Relaxed structures from a DFT study of Sn on In's site next to a vacancy of P in InP (F-43m)

They can include metastable forms and reference structures, such as a clean host or a free molecule. Learned potentials proposed many of the starting structures, and made any amorphous part.

A periodic cell (In127P127Sn, charge +2), relaxed in DD-r2SCAN (10.3% exact exchange):
255
Lattice="-11.784 11.784 11.784 11.784 -11.784 11.784 11.784 11.784 -11.784" pbc="T T T"
In 8.612 11.521 -8.613
P 7.361 13.285 -7.362
P 10.356 10.28 -7.345
In 8.83 8.801 -5.862
In 5.867 11.771 -5.868
P 4.418 7.361 -4.418
P 10.322 7.353 -4.41
P 7.368 10.309 -4.419
P 4.416 13.266 -4.417
In 14.725 5.895 -2.953
In 2.948 5.884 -2.948
In 8.834 5.882 -2.941
In 5.888 8.83 -2.942
In 11.786 8.836 -2.937
In 2.943 11.782 -2.944
In 8.829 11.773 -2.922
In 5.892 14.731 -2.936
In 2.949 17.671 -2.949
P 7.369 1.473 -1.475
P 4.41 4.406 -1.474
P 10.313 4.417 -1.473
P 16.202 4.415 -1.474
P 1.478 7.367 -1.478
P 7.362 7.359 -1.474
P 13.26 7.362 -1.471
P 4.422 10.313 -1.476
P 10.312 10.305 -1.466
P 1.474 13.257 -1.474
P 7.362 13.258 -1.467
P 4.418 16.205 -1.471
P 1.472 19.141 -1.473
In 11.779 0 0
In 17.626 0.007 0.008
In 2.955 2.899 -0.028
In 8.841 2.944 -0.001
In 14.705 2.954 -0.011
In -0.008 5.941 0.008
In 5.893 5.879 -0.002
In 11.779 5.894 0
In 2.947 8.847 -0.002
In 8.834 8.83 0.004
In -0.001 11.789 0
In 5.889 11.783 0.005
In 2.947 14.727 0
In 0.004 17.661 -0.004
Sn -0.257 0.256 0.256
P 1.503 4.439 1.428
P 7.369 -1.476 1.474
P 4.428 1.47 1.47
P 10.312 1.474 1.475
P 16.17 1.472 1.472
P 7.368 4.417 1.473
P 13.25 4.421 1.474
P -1.473 7.397 1.472
P 4.43 7.373 1.462
P 10.31 7.363 1.474
P 1.479 10.317 1.472
P 7.366 10.311 1.471
P -1.475 13.256 1.475
P 4.42 13.258 1.474
P 1.475 16.199 1.474
P -1.47 19.139 1.47
In 2.955 -0.029 2.899
In 8.841 -0.001 2.944
In 5.903 2.944 2.945
In 17.63 2.935 2.935
In -2.935 5.938 2.935
In 8.84 5.891 2.948
In 14.72 5.891 2.947
In 5.901 8.842 2.95
In 11.784 8.836 2.944
In 2.953 11.787 2.949
In 8.839 11.783 2.943
In 0.001 14.727 2.944
In 5.892 14.731 2.943
In -2.945 17.664 2.945
In 2.949 17.675 2.938
In 0.028 20.612 2.899
In 14.705 -0.011 2.955
In 11.777 2.95 2.951
In 2.982 5.921 2.954
In 0.01 8.862 2.955
In -2.951 11.79 2.951
In 0.262 3.171 3.171
P 4.41 -1.475 4.406
P 10.313 -1.473 4.418
P 16.202 -1.475 4.416
P 1.503 1.427 4.439
P 7.368 1.472 4.418
P 13.25 1.474 4.421
P -1.501 4.422 4.422
P 4.424 4.417 4.417
P 10.312 4.427 4.428
P 16.202 4.419 4.42
P -4.42 7.365 4.42
P 1.474 7.365 4.416
P 7.368 7.365 4.421
P 13.255 7.365 4.421
P -1.475 10.317 4.421
P 4.424 10.31 4.422
P 10.31 10.308 4.415
P -4.428 13.255 4.428
P 1.473 13.255 4.418
P 7.366 13.256 4.415
P -1.473 16.199 4.418
P 4.418 16.204 4.416
P -4.418 19.143 4.417
P 1.474 19.157 4.406
In 14.725 -2.954 5.896
In 2.948 -2.948 5.885
In 8.834 -2.942 5.883
In -0.008 0.007 5.942
In 5.893 -0.003 5.879
In 11.779 -0.001 5.894
In -2.935 2.935 5.938
In 8.84 2.947 5.892
In 14.72 2.947 5.891
In 2.982 2.954 5.922
In -5.893 5.893 5.893
In 0.012 5.916 5.916
In 5.9 5.895 5.896
In 11.781 5.904 5.905
In -2.948 8.848 5.891
In 2.953 8.842 5.896
In 8.845 8.835 5.892
In -5.905 11.786 5.905
In 0 11.789 5.894
In 5.904 11.781 5.891
In -2.948 14.727 5.892
In 2.941 14.734 5.883
In -5.896 17.667 5.896
In 0.002 17.675 5.879
P 4.418 -4.419 7.362
P 10.322 -4.411 7.354
P 1.478 -1.479 7.368
P 7.362 -1.474 7.359
P 13.26 -1.471 7.362
P -1.473 1.472 7.397
P 4.43 1.461 7.374
P 10.31 1.474 7.364
P -4.42 4.419 7.366
P 1.474 4.415 7.365
P 7.368 4.42 7.365
P 13.255 4.421 7.366
P -7.364 7.363 7.364
P -1.483 7.367 7.367
P 4.422 7.365 7.366
P 10.317 7.388 7.388
P -4.421 10.312 7.366
P 1.47 10.307 7.362
P 7.378 10.309 7.373
P 4.41 13.245 7.354
P -7.389 13.25 7.388
P -1.475 13.257 7.364
P -4.421 16.199 7.365
P 1.473 16.205 7.359
In 8.83 -5.863 8.802
In 5.888 -2.942 8.831
In 11.786 -2.937 8.836
In 2.947 -0.003 8.847
In 8.834 0.003 8.831
In 5.901 2.949 8.843
In 11.784 2.943 8.837
In -2.948 5.891 8.848
In 2.953 5.895 8.842
In 8.845 5.891 8.835
In -5.888 8.834 8.835
In 0.001 8.84 8.84
In 5.899 8.836 8.836
In -2.944 11.783 8.837
In 2.937 11.781 8.836
In 8.884 11.755 8.829
In -5.892 14.722 8.835
In -0.004 14.733 8.831
In 5.862 14.738 8.802
In 0.01 2.954 8.862
In 11.807 8.858 8.859
In -8.859 11.76 8.859
P 10.356 -7.345 10.281
P 7.368 -4.419 10.31
P 4.422 -1.477 10.313
P 10.312 -1.467 10.305
P 1.479 1.471 10.318
P 7.366 1.471 10.311
P -1.475 4.421 10.317
P 4.424 4.421 10.31
P 10.31 4.415 10.309
P -4.421 7.365 10.313
P 1.47 7.361 10.308
P 7.378 7.373 10.31
P -7.358 10.311 10.311
P -1.474 10.309 10.31
P 4.416 10.305 10.306
P 7.344 13.211 10.281
P 1.466 13.255 10.305
P 10.382 10.377 10.377
P -10.378 13.185 10.377
In 8.612 -8.613 11.521
In 5.868 -5.868 11.771
In 2.943 -2.944 11.783
In 8.829 -2.922 11.773
In -0.001 0 11.789
In 5.889 0.005 11.784
In 2.953 2.949 11.788
In 8.84 2.942 11.783
In -2.951 2.95 11.791
In -5.905 5.904 11.786
In 0 5.894 11.789
In 5.904 5.891 11.782
In -2.944 8.836 11.784
In 2.937 8.836 11.782
In 8.884 8.828 11.756
In -8.859 8.858 11.76
In -5.878 11.779 11.78
P 4.41 7.353 13.246
P 7.344 10.28 13.212
P -10.378 10.377 13.186
P 7.362 -7.362 13.285
P 4.417 -4.417 13.267
P 1.474 -1.475 13.258
P 7.362 -1.467 13.258
P -1.475 1.474 13.256
P 4.42 1.473 13.258
P -4.428 4.427 13.255
P 1.473 4.417 13.255
P 7.366 4.415 13.257
P -7.389 7.388 13.25
P -1.475 7.363 13.258
P 1.466 10.305 13.255
In 5.892 -2.936 14.731
In 2.947 -0.001 14.728
In 0.001 2.944 14.727
In 5.892 2.943 14.732
In -2.948 5.891 14.727
In 2.941 5.882 14.734
In -5.892 8.835 14.722
In -0.004 8.83 14.733
In 5.862 8.801 14.738
P 4.418 -1.472 16.205
P 1.475 1.473 16.199
P -1.473 4.417 16.199
P 4.418 4.415 16.205
P -4.421 7.365 16.2
P 1.473 7.359 16.206
In 2.949 -2.95 17.672
In 0.004 -0.005 17.661
In -2.945 2.944 17.665
In 2.949 2.938 17.676
In -5.896 5.895 17.668
In 0.002 5.879 17.675
P 1.472 -1.473 19.142
P -1.47 1.47 19.139
P -4.418 4.417 19.144
P 1.474 4.406 19.157
In 0.028 2.899 20.613

A periodic cell (In127P127Sn), relaxed in DD-r2SCAN (10.3% exact exchange):
255
Lattice="-11.784 11.784 11.784 11.784 -11.784 11.784 11.784 11.784 -11.784" pbc="T T T"
P 10.31 10.313 -7.372
In 5.896 5.883 -5.871
In 11.777 5.9 -5.888
In 8.83 8.849 -5.897
In 14.723 8.835 -5.889
In 8.831 14.727 -5.9
P 7.377 4.415 -4.391
P 13.259 4.427 -4.418
P 10.308 7.384 -4.422
P 7.347 10.321 -4.43
P 10.307 13.256 -4.429
P 7.35 16.195 -4.429
In 11.755 2.985 -2.953
In 11.779 8.87 -2.961
In 8.825 11.789 -2.956
In 5.838 14.718 -2.996
In 17.675 2.943 -2.933
In 2.968 5.882 -2.934
In 8.843 5.91 -2.938
In 14.729 5.906 -2.945
In 5.888 8.843 -2.944
In 6.021 2.929 -2.809
P 1.488 1.47 -1.46
P 13.246 1.51 -1.463
P 19.145 1.471 -1.459
P 4.446 4.413 -1.451
P 16.202 4.427 -1.476
P 10.335 4.468 -1.472
P 7.365 7.377 -1.468
P 13.283 7.427 -1.499
P 4.401 10.322 -1.492
P 10.302 10.326 -1.476
P 7.333 13.264 -1.504
P 4.401 16.192 -1.49
P 1.483 19.151 -1.479
P 7.581 1.554 -1.247
In 5.975 0.015 0.031
In 17.67 -0.003 0.011
In 2.967 2.94 0.015
In 14.736 2.985 0.028
In 0.008 5.895 -0.002
In 5.932 5.873 0.016
In 11.826 5.953 -0.042
In 2.953 8.834 -0.005
In 8.842 8.846 0.007
In 5.879 11.786 -0.014
In 2.931 14.722 -0.01
In 8.823 14.715 -0.014
In 5.877 17.654 -0.007
In 9.264 2.982 0.351
P 13.255 4.468 1.448
P 7.356 -1.515 1.549
P 13.25 -1.513 1.524
P -1.47 1.469 1.474
P 4.447 1.467 1.479
P 16.192 1.474 1.474
P 1.483 4.422 1.472
P 7.417 4.407 1.488
P -1.471 7.363 1.473
P 4.436 7.362 1.468
P 10.312 7.369 1.472
P 1.473 10.305 1.47
P 7.358 10.324 1.468
P 4.406 13.254 1.467
P 1.46 16.194 1.468
P 7.355 16.185 1.467
P 4.406 19.123 1.47
In 11.433 2.982 2.52
Sn 9.078 0.062 2.706
In 2.959 -0.002 2.937
In 20.618 0 2.943
In 0.005 2.949 2.94
In 5.95 2.92 2.949
In 17.667 2.952 2.946
In 2.97 5.884 2.944
In 14.722 5.91 2.941
In 0.004 8.832 2.947
In 11.777 8.846 2.941
In 5.88 8.858 2.944
In -2.943 11.784 2.95
In 2.933 11.787 2.945
In 8.836 11.787 2.948
In -0.013 14.73 2.947
In 5.881 14.718 2.945
In 2.931 17.661 2.945
In 0.001 20.622 2.942
In 11.732 -2.985 2.989
In 17.66 -2.936 2.953
In 14.679 0.06 2.964
In -2.949 5.9 2.952
In 8.809 5.929 2.975
P 13.031 1.554 4.203
P 7.445 1.369 4.339
P 19.136 -4.416 4.425
P 4.411 -1.486 4.421
P 10.235 -1.515 4.428
P 16.164 -1.453 4.402
P 1.482 1.477 4.407
P 19.138 1.471 4.413
P -1.475 4.417 4.415
P 4.451 4.402 4.407
P 10.295 4.407 4.366
P 16.175 4.415 4.407
P -4.425 7.369 4.432
P 1.482 7.356 4.417
P 7.348 7.407 4.436
P 13.252 7.377 4.419
P -1.474 10.303 4.423
P 4.404 10.321 4.426
P 10.316 10.324 4.426
P -4.413 13.255 4.429
P 1.458 13.255 4.423
P 7.358 13.255 4.425
P -1.479 16.208 4.423
P 4.408 16.19 4.419
P 1.469 19.146 4.418
In 11.753 0.015 5.808
In 8.835 2.92 5.834
In 14.593 2.929 5.763
In 8.809 -2.992 5.918
In 14.721 -2.943 5.892
In 0.002 0.009 5.876
In 5.928 -0.022 5.856
In 17.648 0.007 5.882
In 2.965 2.942 5.88
In 0.005 5.883 5.886
In 5.896 5.894 5.888
In 11.767 5.873 5.851
In 17.655 5.883 5.887
In -2.953 8.848 5.908
In 2.942 8.835 5.896
In 8.839 8.858 5.903
In -5.882 11.791 5.92
In -0.011 11.781 5.898
In 5.884 11.784 5.899
In -2.946 14.736 5.901
In 2.932 14.727 5.893
In 8.839 14.718 5.903
In 5.88 17.649 5.904
P 13.226 -1.451 7.319
P 4.448 1.464 7.335
P 10.305 1.467 7.337
P 16.12 1.492 7.284
P 7.376 4.402 7.333
P 13.235 4.413 7.337
P 10.315 7.362 7.348
P 13.274 -7.376 7.383
P 4.421 -4.42 7.363
P 10.314 -4.445 7.377
P 16.2 -4.415 7.365
P 1.475 -1.455 7.353
P 7.363 -1.486 7.373
P 1.481 4.41 7.356
P -1.484 7.348 7.363
P -7.366 7.369 7.367
P 4.416 7.362 7.367
P -4.402 10.331 7.404
P 1.46 10.306 7.378
P 7.358 10.321 7.38
P -7.285 13.276 7.448
P -1.474 13.258 7.376
P 4.408 13.261 7.375
P 7.365 16.19 7.376
In 5.889 -2.949 8.845
In 11.786 -2.941 8.82
In 2.964 0.008 8.819
In 8.847 -0.002 8.825
In 14.708 0.004 8.804
In 0.004 2.937 8.828
In 5.904 2.942 8.819
In 11.768 2.94 8.817
In -2.959 5.873 8.839
In 2.949 5.88 8.834
In 8.84 5.884 8.814
In 14.717 5.882 8.816
In -5.893 8.841 8.847
In -0.004 8.804 8.831
In 5.887 8.835 8.841
In 11.789 8.834 8.831
In 2.946 11.779 8.838
In 11.794 -8.846 8.853
In 8.839 -5.907 8.853
In -8.805 11.788 8.86
In -2.964 11.844 8.889
In 8.838 11.787 8.851
P 10.316 -7.374 10.323
P 7.366 -4.422 10.314
P 13.263 -4.417 10.3
P 4.431 -1.455 10.308
P 10.313 -1.478 10.304
P 1.483 1.471 10.301
P 7.377 1.477 10.301
P 13.244 1.47 10.296
P -1.476 4.402 10.304
P 4.427 4.41 10.303
P 10.312 4.422 10.3
P -4.427 7.349 10.313
P 1.467 7.346 10.317
P 7.366 7.356 10.301
P -7.319 10.333 10.342
P -1.525 10.271 10.318
P 4.406 10.306 10.324
P 10.314 10.305 10.311
In 0.18 11.562 11.604
In 8.836 -8.838 11.796
In 5.888 -5.884 11.791
In 2.96 -2.914 11.789
In 8.841 -2.946 11.782
In 0.004 0.005 11.779
In 5.908 0.009 11.781
In 11.784 -0.005 11.779
In 2.956 2.937 11.78
In 8.844 2.949 11.778
In -0.004 5.863 11.787
In 5.897 5.883 11.778
In 11.786 5.895 11.775
In -8.82 8.843 11.781
In -2.989 8.799 11.836
In 2.953 8.804 11.788
In 8.836 8.832 11.78
In -11.779 11.779 11.784
P 7.36 -7.36 13.263
P 4.422 -4.4 13.259
P 1.476 -1.458 13.265
P 7.372 -1.471 13.258
P -1.473 1.475 13.256
P 4.428 1.472 13.26
P 10.31 1.469 13.254
P 1.479 4.402 13.26
P 7.368 4.417 13.259
P -1.48 7.327 13.263
P 4.42 7.348 13.268
P 10.31 7.363 13.255
P -10.304 10.307 13.255
P 7.36 10.303 13.257
In 5.897 -2.935 14.737
In 2.956 0.005 14.743
In 0.013 2.931 14.745
In 5.9 2.943 14.736
In -2.956 5.858 14.739
In 2.944 5.872 14.742
In 8.832 5.9 14.733
In -5.919 8.792 14.759
P 4.43 -1.463 16.221
P 1.504 1.48 16.235
P -1.468 4.401 16.213
P 4.429 4.411 16.218
P -4.431 7.323 16.214
P 1.471 7.349 16.211
In 2.944 -2.941 17.68
In 0.014 0.002 17.688
In 2.996 2.934 17.729
In 0.007 5.87 17.691
P 1.492 -1.462 19.167
P -1.468 1.47 19.161

A periodic cell (In127P127Sn), relaxed in r2SCAN:
255
Lattice="-11.8135 11.8135 11.8135 11.8135 -11.8135 11.8135 11.8135 11.8135 -11.8135" pbc="T T T"
P 10.336 10.339 -7.39
In 5.911 5.898 -5.887
In 11.807 5.915 -5.903
In 8.853 8.87 -5.911
In 14.76 8.858 -5.904
In 8.854 14.764 -5.915
P 7.395 4.426 -4.403
P 13.293 4.438 -4.429
P 4.428 7.387 -4.43
P 10.334 7.402 -4.433
P 7.366 10.346 -4.441
P 10.333 13.289 -4.44
P 7.369 16.236 -4.44
In 11.786 2.992 -2.96
In 14.766 5.921 -2.953
In 5.903 8.865 -2.951
In 11.809 8.891 -2.968
In 8.848 11.818 -2.963
In 5.854 14.755 -3.003
In 17.72 2.951 -2.94
In 2.975 5.897 -2.942
In 8.865 5.924 -2.945
In 6.034 2.937 -2.818
P 1.491 1.474 -1.464
P 13.279 1.514 -1.466
P 19.193 1.475 -1.463
P 4.457 4.424 -1.455
P 16.243 4.438 -1.479
P 10.36 4.476 -1.474
P 7.384 7.395 -1.472
P 13.316 7.444 -1.502
P 4.413 10.347 -1.496
P 10.328 10.351 -1.479
P 7.352 13.297 -1.507
P 4.412 16.232 -1.493
P 1.487 19.199 -1.483
P 7.596 1.558 -1.253
In 5.989 0.014 0.03
In 17.714 -0.002 0.011
In 2.974 2.947 0.015
In 14.773 2.992 0.028
In 0.008 5.91 -0.002
In 5.947 5.887 0.016
In 11.855 5.965 -0.042
In 2.961 8.855 -0.005
In 8.865 8.867 0.007
In 5.895 11.816 -0.014
In 2.938 14.759 -0.01
In 8.845 14.752 -0.013
In 5.892 17.698 -0.007
In 9.283 2.982 0.35
P 13.282 -1.515 1.528
P -1.474 1.473 1.478
P 4.457 1.471 1.482
P 16.232 1.478 1.477
P 1.487 4.433 1.475
P 7.436 4.416 1.491
P 13.287 4.476 1.453
P -1.475 7.382 1.477
P 4.447 7.38 1.472
P 10.338 7.386 1.475
P 1.477 10.331 1.474
P 7.376 10.35 1.472
P 4.418 13.287 1.471
P 1.464 16.235 1.472
P 7.374 16.226 1.471
P 4.418 19.172 1.473
P 7.376 -1.516 1.552
In 11.463 2.982 2.53
Sn 9.104 0.069 2.709
In 2.966 -0.002 2.944
In 0.005 2.957 2.948
In 14.758 5.924 2.948
In 11.806 8.867 2.948
In 0.001 20.673 2.95
In 11.762 -2.991 2.996
In 17.704 -2.943 2.96
In 20.67 0 2.95
In 14.716 0.059 2.972
In 5.964 2.928 2.957
In 17.711 2.959 2.953
In -2.956 5.914 2.959
In 2.977 5.899 2.951
In 8.832 5.942 2.982
In 0.004 8.854 2.954
In 5.896 8.879 2.952
In -2.951 11.814 2.957
In 2.94 11.816 2.953
In 8.858 11.816 2.955
In -0.013 14.767 2.954
In 5.896 14.755 2.952
In 2.939 17.706 2.952
P 13.066 1.558 4.217
P 7.463 1.374 4.35
P 19.184 -4.427 4.436
P 4.422 -1.489 4.431
P 10.261 -1.516 4.437
P 16.205 -1.457 4.414
P 1.486 1.48 4.418
P 19.187 1.474 4.424
P -1.478 4.429 4.427
P 4.462 4.413 4.419
P 10.322 4.416 4.377
P 16.216 4.426 4.418
P -4.436 7.387 4.443
P 1.486 7.375 4.428
P 7.367 7.424 4.446
P 13.285 7.395 4.429
P -1.477 10.329 4.434
P 4.415 10.346 4.437
P 10.342 10.35 4.437
P -4.425 13.288 4.44
P 1.462 13.288 4.434
P 7.377 13.288 4.437
P -1.483 16.249 4.434
P 4.419 16.23 4.43
P 1.473 19.194 4.429
In 11.784 0.014 5.824
In 8.856 2.928 5.849
In 14.632 2.937 5.78
In 8.832 -2.998 5.932
In 14.758 -2.95 5.907
In 0.002 0.009 5.891
In 5.943 -0.021 5.87
In 17.692 0.007 5.897
In 2.972 2.949 5.895
In 0.005 5.899 5.902
In 5.91 5.908 5.903
In 11.797 5.887 5.866
In 17.7 5.898 5.902
In -2.96 8.87 5.923
In 2.95 8.857 5.911
In 8.861 8.879 5.918
In -5.897 11.82 5.934
In -0.011 11.811 5.913
In 5.899 11.813 5.915
In -2.954 14.772 5.916
In 2.94 14.764 5.907
In 8.861 14.755 5.917
In 5.895 17.694 5.918
P 13.26 -1.455 7.338
P 16.161 1.496 7.304
P 13.306 -7.395 7.401
P 10.34 -4.455 7.395
P 4.432 -4.431 7.381
P 1.479 -1.459 7.371
P 7.382 -1.489 7.391
P 4.459 1.467 7.354
P 10.331 1.471 7.356
P 1.484 4.421 7.375
P 7.395 4.413 7.352
P 13.269 4.424 7.356
P -7.384 7.387 7.386
P -1.488 7.368 7.383
P 4.428 7.38 7.386
P 10.341 7.38 7.366
P 1.464 10.332 7.396
P 7.377 10.346 7.398
P -4.414 10.357 7.422
P -1.478 13.292 7.394
P 4.419 13.294 7.394
P 7.383 16.23 7.394
P -7.304 13.309 7.465
In 11.816 -2.949 8.842
In 2.972 0.008 8.841
In 8.869 -0.002 8.847
In 14.745 0.004 8.827
In 5.918 2.949 8.841
In 11.798 2.947 8.839
In 8.862 5.899 8.836
In 14.755 5.897 8.839
In 11.823 -8.868 8.875
In 8.861 -5.921 8.874
In 5.904 -2.956 8.866
In 0.004 2.944 8.85
In -2.966 5.888 8.862
In 2.957 5.895 8.857
In -0.003 8.829 8.855
In -5.908 8.863 8.869
In 5.902 8.857 8.863
In 11.818 8.855 8.853
In -8.827 11.818 8.882
In 2.952 11.808 8.861
In 8.861 11.816 8.873
In -2.972 11.873 8.911
P 10.342 -7.392 10.349
P 7.384 -4.433 10.34
P 13.296 -4.428 10.326
P 4.442 -1.459 10.334
P 10.339 -1.481 10.33
P 1.487 1.475 10.326
P 7.395 1.48 10.327
P 13.277 1.474 10.322
P -1.48 4.414 10.33
P 4.438 4.421 10.329
P 10.338 4.433 10.326
P -4.439 7.368 10.338
P 1.471 7.365 10.342
P 7.385 7.375 10.327
P -1.528 10.299 10.344
P 4.417 10.332 10.349
P 10.34 10.331 10.336
P -7.339 10.358 10.367
In 0.17 11.603 11.643
In 8.859 -8.86 11.826
In 5.903 -5.899 11.82
In 8.863 -2.954 11.812
In 2.967 -2.922 11.818
In 0.004 0.005 11.809
In 5.922 0.009 11.811
In 11.813 -0.005 11.808
In 2.963 2.944 11.809
In 8.866 2.957 11.808
In -0.004 5.879 11.817
In 5.911 5.899 11.808
In 11.815 5.91 11.805
In 2.959 8.829 11.817
In -8.842 8.865 11.811
In 8.859 8.854 11.809
In -11.808 11.809 11.814
In -2.996 8.822 11.865
P 7.379 -7.378 13.296
P 4.432 -4.412 13.292
P 1.479 -1.462 13.298
P 7.39 -1.475 13.291
P -1.476 1.478 13.29
P 4.439 1.476 13.293
P 10.335 1.473 13.287
P 1.483 4.414 13.293
P 7.386 4.429 13.292
P -1.483 7.347 13.297
P 4.43 7.368 13.301
P 10.336 7.382 13.288
P -10.33 10.332 13.288
P 7.379 10.329 13.291
In 5.911 -2.943 14.774
In 2.963 0.005 14.779
In 0.013 2.938 14.781
In 5.914 2.95 14.773
In -2.963 5.873 14.776
In 2.951 5.888 14.779
In 8.854 5.914 14.77
In -5.932 8.816 14.794
P 4.441 -1.467 16.261
P 1.507 1.483 16.275
P -1.471 4.412 16.253
P 4.44 4.422 16.258
P -4.441 7.342 16.255
P 1.475 7.368 16.252
In 2.951 -2.949 17.723
In 0.013 0.002 17.732
In 0.007 5.885 17.735
In 3.003 2.942 17.773
P 1.495 -1.466 19.214
P -1.471 1.473 19.209
